Computed values

r²SCAN predicts that low-density amorphous InGaZnO4 (5.24 g/cm³) containing one interstitial O2 molecule (remark: a learned potential made the glass; not checked against measurements, and a related check on crystals missed) has a standard deviation over sites beside voids of the effective correlation energy U of 0.43 eV.
a collision-limit estimate on ωB97M(2)//PBE0-D3(BJ) gives the gas-phase reaction GaF3(C2H4) → GaF3 + C2H4 (remark: not checked against measurements) a common logarithm of an upper bound on the high-pressure-limit rate constant in s⁻¹ at 200 °C of 9.1, a common logarithm of an upper bound on the high-pressure-limit rate constant in s⁻¹ at 300 °C of 10.4 and a common logarithm of an upper bound on the high-pressure-limit rate constant in s⁻¹ at 400 °C of 11.3.